Q: What does DFT-r2SCAN give for ZnAuHf in No. 194?
A: The cell volume per atom is 17.9 Å³ per atom.

Q: What does DFT-r2SCAN give for TiHfCSb in No. 186?
A: The cell volume per atom is 16.1 Å³ per atom.